First-principles data

At the r²SCAN level, a Ga atom (neighbours O at 1.82, 1.83 and 1.84 Å; H at 1.60 Å; nearest metal Ga at 2.84 Å; 1.6 Å from the defect) at an O vacancy holding one H (charge -1; as H on metal; the missing O was bonded to 1 Ga and 2 Zn; nearest metals Zn at 1.9 Å, Ga at 2.0 Å, Zn at 2.1 Å, Ga at 2.6 Å and Zn at 2.9 Å) in InGaZnO<sub>4</sub> (amorphous) (remark: not checked against measurements; a learned potential made the glass; metals trap two of the electrons, and in HSE06 such forms are almost never as stable as charge +1; includes a lasting rearrangement of the glass; without the cell's charged background, about 0.2 eV higher per unit of positive charge; with the core hole its sign may differ) shows an initial-state Ga 1s core-level binding energy shift relative to the Ga average in the defect-free film of 0.10 eV and a Ga 1s binding energy shift in the initial-state approximation, relative to the same atom without the defect of 0.25 eV.
According to r²SCAN, an O atom (bonded to 3 In; 3.51 Å from the defect) at interstitial H (charge -1; as a hydroxyl; nearest metals In at 2.6 Å, Ga at 2.7 Å, In at 2.7 Å, In at 2.7 Å and In at 2.8 Å) in amorphous phase of In-Ga-Zn-O with 10:1:1 cation stoichiometry (remark: not checked against measurements; a learned potential made the glass; it may ionize in a larger cell; metals trap two of the electrons, and in HSE06 such forms are almost never as stable as charge +1; without the cell's charged background, about 0.2 eV higher per unit of positive charge; with the core hole its sign may differ) has an initial-state O 1s core-level binding energy shift relative to the O average in the defect-free film of -0.13 eV and an O 1s binding energy shift in the initial-state approximation, relative to the same atom without the defect of 0.14 eV.